{"compound": "In4Al4As7Sb", "space_group": "Pm, monoclinic", "method": "DFT (PBE)", "a-axis lattice constant [Å]": 8.496, "lattice parameter b [Å]": 4.256, "c-axis lattice parameter [Å]": 12.02}
{"compound": "SrCd2PSb", "space_group": "P3m1, trigonal", "method": "DFT (PBEsol)", "a-axis lattice constant [Å]": 4.510, "c-axis lattice parameter [Å]": 7.483}
{"compound": "CdInGaO4", "space_group": "Imma, orthorhombic", "method": "DFT (PBE)", "a-axis lattice constant [Å]": 6.282, "lattice parameter b [Å]": 6.498, "c-axis lattice parameter [Å]": 9.051}
{"compound": "fcc titanium", "measured": "Ti (fcc, Fm-3m): a = 4.116 Å (film, nanostructure, nanocrystalline, ECR plasma sputtered on NaCl, X-ray and electron diffraction); Ti (α (hcp), P63/mmc): density = 4.54 g/cm³ (293 K)", "method": "DFT (PBE)", "a-axis lattice constant [Å]": 4.112, "crystallographic density D_x [g/cm3]": 4.572, "average distance from each atom to its closest neighbor [Å]": 2.908, "minimum atomic pair distance r_min [Å]": 2.908}
{"compound": "HfNbCN", "space_group": "P-6m2", "system": "O substituting for C, 1 in 8", "method": "DFT (PBEsol)", "a-axis lattice constant [Å]": 3.086, "c-axis lattice parameter [Å]": 10.84, "⟨d_NN⟩ (dopant site, 6-fold coordination) [Å]": 2.267, "relative change in volume per atom [%]": -0.327}
{"compound": "SrPtZnGa", "space_group": "R3m, rhombohedral", "method": "DFT (PBEsol)", "a-axis lattice constant [Å]": 4.370, "c-axis lattice parameter [Å]": 16.06, "crystallographic density D_x [g/cm3]": 7.834, "average distance from each atom to its closest neighbor [Å]": 2.691, "minimum atomic pair distance r_min [Å]": 2.524}
{"compound": "TaWMo2P4", "space_group": "Pmm2, orthorhombic", "system": "As on the P site (next to 2 Mo and 4 W), under -0.8% of biaxial strain in the (001) plane (on the ordered crystal's own axes), 6.25% As", "method": "DFT (PBE)", "a-axis lattice constant [Å]": 3.201, "lattice parameter b [Å]": 3.234, "c-axis lattice parameter [Å]": 11.47, "⟨d_NN⟩ (dopant site, 6-fold coordination) [Å]": 2.531, "relative change in volume per atom [%]": 0.491}
{"compound": "TaNb2CN2", "space_group": "Imm2, orthorhombic", "method": "DFT (PBEsol)", "a-axis lattice constant [Å]": 3.102, "lattice parameter b [Å]": 4.380, "c-axis lattice parameter [Å]": 9.471, "crystallographic density D_x [g/cm3]": 10.50, "average distance from each atom to its closest neighbor [Å]": 2.165, "minimum atomic pair distance r_min [Å]": 2.131}
{"compound": "MgAl2TiO6", "space_group": "P-3m1, trigonal", "method": "DFT (PBEsol)", "a-axis lattice constant [Å]": 2.996, "c-axis lattice parameter [Å]": 14.02}
{"compound": "ordered W0.375Mo0.625N", "space_group": "Cm, monoclinic", "method": "r2SCAN meta-GGA", "a-axis lattice constant [Å]": 10.03, "lattice parameter b [Å]": 5.719, "c-axis lattice parameter [Å]": 5.642}
{"compound": "Cd5HgS5Se", "space_group": "P31m, trigonal", "system": "As on the S site (next to 4 Cd), 6.67% As", "method": "r2SCAN meta-GGA", "a-axis lattice constant [Å]": 7.260, "c-axis lattice parameter [Å]": 6.892, "⟨d_NN⟩ (dopant site, 4-fold coordination) [Å]": 2.596, "relative change in volume per atom [%]": 0.639}
{"compound": "SnGe5", "space_group": "P3m1, trigonal", "method": "r2SCAN meta-GGA", "a-axis lattice constant [Å]": 4.124, "c-axis lattice parameter [Å]": 10.12}